Formula & Space group & Functional & Remark & Result & experimental value \\
\hline
Zn$_8$Au$_3$Ba$_3$ & C2/m & r2SCAN & - & energy of formation -0.36 eV/atom & - \\
CdDy$_2$Ge$_4$O$_{12}$ & P$\bar{1}$ & r2SCAN & - & electron mass (at 15° from [1−11]) 0.40 m_e; electron mass (at 20° from [10−1]) 0.41 m_e; electron mass (at 15° from [110]) 0.42 m_e & - \\
MoCsF$_6$ & Immm & r2SCAN+U & - & electron mass (along b) 34 m_e; electron mass (along a) 35 m_e & - \\
Bi$_2$IrTi$_6$ & P$\bar{6}$2m & r2SCAN+SOC & - & magnetic anisotropy constant 1.15 MJ/m³; magnetic anisotropy energy 0.41 meV per magnetic atom & - \\
SrCa5S6 & C2/m & r2SCAN shifted to the HSE06 gap & - & onset of direct absorption at 1 per μm 4.17 eV; calculated onset above band gap 0.75 eV; onset of direct absorption at 10 per μm 4.30 eV; direct absorption at 589 nm 0.00 per μm; efficiency of an ideal solar cell 0.5 μm thick by direct absorption 0.0 % & - \\
ScSbO4 & Cmmm & HSE06 & - & calculated least direct gap 3.46 eV; calculated band gap with spin-orbit coupling 3.46 eV; calculated least direct gap with spin-orbit coupling 3.46 eV & - \\
TaIn$_2$RbBr$_8$ & P2/m & r2SCAN+rVV10 & - & electron mass (at 10° from the normal to the ab plane) 0.73 m_e; electron mass (at 10° from a) 2.4 m_e; electron mass (along b) 4.7 m_e & - \\
C$_7$H$_7$N$_5$ & P2$_1$/c & r2SCAN+rVV10 & - & energy above hull 174 meV/atom; cohesive energy 4.99 eV/atom; density 1.47 g/cm³ & - \\
HgAgLiCl$_4$ & Imma & r2SCAN & - & electron mass (along a) 0.38 m_e; electron mass (along c) 0.40 m_e; electron mass (along b) 0.42 m_e & - \\
K2TlInSe4 & I-4 & HSE06 & - & calculated least direct gap 1.68 eV; calculated band gap with spin-orbit coupling 1.64 eV; calculated least direct gap with spin-orbit coupling 1.64 eV & - \\
ZnIrCoGe & F$\bar{4}$3m & r2SCAN & - & states at the Fermi level per eV per atom of its element (Co 3d) 0.37; states at the Fermi level per eV per atom of its element (Ir 5d) 0.31; states at the Fermi level per eV per atom of its element (Zn 3d) 0.014; states at the Fermi level per eV per atom of its element (Ge 4s) 0.057; states at the Fermi level per eV per atom of its element (Ge 4p) 0.19 & - \\
Ru$_2$Zn$_3$La$_4$Sr$_6$O$_{20}$ & P1 & r2SCAN & - & energy of formation -2.67 eV/atom & - \\
RbF2 & I4/mmm & r2SCAN & - & nearest neighbours (F–F) 1.95 Å; nearest neighbours (Rb–F) 2.85 Å & - \\
ZnAu$_5$Mg & P4/mmm & r2SCAN & - & states at the Fermi level per eV per atom of its element (Au 5d) 0.090; states at the Fermi level per eV per atom of its element (Zn 3d) 0.006 & - \\
DyTlS$_2$ & R$\bar{3}$m & GW (G₀W₀@r2SCAN) & 4f levels left out & calculated least direct gap 3.88 eV; quasiparticle weight at valence top 0.78; quasiparticle weight at conduction bottom 0.81; calculated band gap with spin-orbit coupling 2.44 eV; calculated least direct gap with spin-orbit coupling 3.81 eV & - \\
Pd$_3$IrZr$_4$ & Pm & r2SCAN & - & elastic constant (C46) -0.9 GPa & - \\
CrSe$_3$ & P2$_1$/m & r2SCAN+rVV10 & - & bulk over shear modulus 2.22; longitudinal sound speed 2.84 km/s; transverse sound speed 1.51 km/s; mean sound speed 1.68 km/s; Debye temperature 177 K; minimum lattice thermal conductivity 0.41 W/(m K) & - \\
ThK$_2$Cl$_8$ & C2/m & r2SCAN+rVV10 & - & mean electron mass 35.00 m_e & - \\
CuPd$_6$Sc$_5$ & Immm & r2SCAN & - & nearest neighbours (Sc–Pd) 2.71 Å; nearest neighbours (Pd–Cu) 2.82 Å & - \\
TlAtBr$_2$ & R$\bar{3}$m & r2SCAN+rVV10 & - & mean electron mass 0.59 m_e & - \\
Y4SbAs2P & P2/m & r2SCAN+rVV10 & - & elastic constant (C11) 147 GPa; elastic constant (C12) 39.3 GPa; elastic constant (C13) 53.2 GPa; elastic constant (C22) 147 GPa; elastic constant (C23) 53.3 GPa; elastic constant (C33) 135 GPa & - \\
RhNi$_6$Co & P4/mmm & r2SCAN & - & permittivity at 633 nm (ε1) -15; permittivity at 633 nm (ε2) 27 & - \\
InAu$_6$CuBa$_2$ & C2/m & r2SCAN & - & colour CIELAB (L*) 81; colour CIELAB (a*) 0.00; colour CIELAB (b*) 9; colour CIELAB (C*) 9 & - \\
CaBi2SnO6 & R3 & r2SCAN shifted to the HSE06 gap+SOC & - & onset of direct absorption at 1 per μm 3.78 eV; calculated onset above band gap 0.05 eV; onset of direct absorption at 10 per μm 3.84 eV; direct absorption at 589 nm 0.00 per μm; efficiency of an ideal solar cell 0.5 μm thick by direct absorption 0.3 % & - \\
Cu$_3$F$_8$ & P2$_1$/c & r2SCAN & - & elastic constant (C44) 44.2 GPa; elastic constant (C55) 34.5 GPa; elastic constant (C66) 15.3 GPa; elastic constant (C15) -0.2 GPa; elastic constant (C25) -3.6 GPa; elastic constant (C35) 8.9 GPa & - \\
CeLiF$_5$ & I4$_1$/a & r2SCAN & - & field gradient Vzz (Li) 0.085 ×10²¹ V/m²; field gradient's asymmetry (Li) 1; quadrupole coupling size (Li) 0.083 MHz; highest NQR line (Li) 0.048 MHz; field gradient Vzz (Ce) -12.7 ×10²¹ V/m²; field gradient's asymmetry (Ce) 0.95 & - \\
rhabdophane-type cerous phosphate & - & r2SCAN+U & - & energy above hull 30 meV/atom; density 4.08 g/cm³ & density 4.19 g/cm³ (hexagonal) \\
Ga$_2$PtCa & Cmcm & r2SCAN & - & states at the Fermi level per eV per atom of its element (Ca 3d) 0.34; states at the Fermi level per eV per atom of its element (Pt 5d) 0.23; states at the Fermi level per eV per atom of its element (Ga 4s) 0.055; states at the Fermi level per eV per atom of its element (Ga 4p) 0.43 & - \\
YScO3 & P63/mmc & GW (G₀W₀@r2SCAN) & - & calculated least direct gap 5.79 eV; quasiparticle weight at valence top 0.77; quasiparticle weight at conduction bottom 0.81; calculated band gap with spin-orbit coupling 5.78 eV; calculated least direct gap with spin-orbit coupling 5.78 eV & YScO3 (phase not stated): band gap 5.8 eV (film, co-sputtered on Ge) \\
AlCdCl$_4$ & P$\bar{1}$ & r2SCAN+rVV10 & - & hole density of states mass 8.3 m_e; effective density of valence states at 300 K 6e+20 per cm³; distance to the next valence band 1.56 eV & - \\
Ga$_3$Ir$_4$MgY$_2$ & P$\bar{4}$m2 & r2SCAN & - & electrons per atom (filled shells, Ga 4p) 2.4; band centre from the Fermi level (filled shells, Ga 4p) -3.47 eV & - \\
Sn4SbAs5 & I4/mmm & r2SCAN & - & calculated band gap 0.00 eV & - \\